formula	symmetry	system	functional	result
Nb2ScSi	P4/mmm	-	PBEsol	lowest zone-centre optic mode frequency (negative when imaginary) 139.5 cm⁻¹
NbInTlCsTe4	I222	-	PBEsol	lowest zone-centre optic mode frequency (negative when imaginary) 17.14 cm⁻¹
TaNa3Se4	I-42m	-	r2SCAN+D3(BJ)-ATM	lowest zone-centre optic mode frequency (negative when imaginary) 30.62 cm⁻¹; relative permittivity εr (electronic contribution, averaged over directions) 3.641; mean long-wavelength refractive index 1.908; ne − no -0.014
MgZn3Se2Te2	P3m1	-3.6% biaxial strain in the (0001) plane	vdW-DF-cx	lowest zone-centre optic mode frequency (negative when imaginary) 32.08 cm⁻¹
LaNa2AgI6	R3	on the lattice of KNa2LaI6	r²SCAN	lowest zone-centre optic mode frequency (negative when imaginary) 22.98 cm⁻¹; relative permittivity εr (electronic contribution, averaged over directions) 3.449; mean long-wavelength refractive index 1.857; ne − no -0.127
Cu2Pt3Sr	P6/mmm	-	HSE06	lowest zone-centre optic mode frequency (negative when imaginary) 66.38 cm⁻¹
rubidium hexafluorotantalate	Fm-3m	+2% uniaxial strain along [001], other dimensions held	SG4	lowest zone-centre optic mode frequency (negative when imaginary) 20.20 cm⁻¹; relative permittivity εr (electronic contribution, averaged over directions) 1.672; mean long-wavelength refractive index 1.293; ne − no -0.003
ordered Sr0.5Ca0.5AlSiO4F	C2	-	r²SCAN	lowest zone-centre optic mode frequency (negative when imaginary) 71.77 cm⁻¹; relative permittivity εr (electronic contribution, averaged over directions) 2.787; mean long-wavelength refractive index 1.669
Al2B2PAs3	Cm	-	PBEsol	lowest zone-centre optic mode frequency (negative when imaginary) 66.80 cm⁻¹
Cd2ZnSe3	P3m1	-1% uniaxial strain along [0001]	Stillinger-Weber (force field)	lowest zone-centre optic mode frequency (negative when imaginary) 32.14 cm⁻¹
NiLaSr2	P4mm	-	PET-OMat-S (machine-learned potential)	lowest zone-centre optic mode frequency (negative when imaginary) 36.92 cm⁻¹
In4P2AsSb	P3m1	at 2 GPa	r²SCAN	lowest zone-centre optic mode frequency (negative when imaginary) 29.33 cm⁻¹